hybrid DFT (HSE06) run on Ba₂CuAgCd₂S₅ in Cm finished: average distance from Cu to its 3 nearest neighbors = 2.320 angstrom, average distance from Ag to its 3 nearest neighbors = 2.511 angstrom